Computed values

* gaseous FeCp(SiH3)(CO), name: carbonyl(cyclopentadienyl)(silyl)iron: ωB97X-D3(BJ) Hirshfeld spin population on the silyl ligand -0.04, Hirshfeld spin population on the carbonyl ligand -0.06